First-principles data

formula & symmetry & functional & formation enthalpy [eV atom⁻¹] \\
\hline
CuSi2 (copper silicide) & I4/mcm & PET-OMat-S (machine-learned potential) & 0.3 \\
Ag3In3GaSb (silver indium gallium antimonide) & Pm & PET-MAD-S 1.6 (machine-learned potential) & 0.0 \\